- BaSn2PAs (P4mm): r²SCAN volume 34.1 Å³/atom
- MgHg3Zn4S8 (Pm), under uniaxial strain of +1.5% in the [100] direction: GGA-PBEsol volume 22.0 Å³/atom
- Al2MnNi (P4/mmm): MACE-MPA-0 (machine-learned potential) volume 12.6 Å³/atom
- CoPt2Ni (Pmmm), -3% (001) biaxial strain: GGA-PBEsol volume 12.4 Å³/atom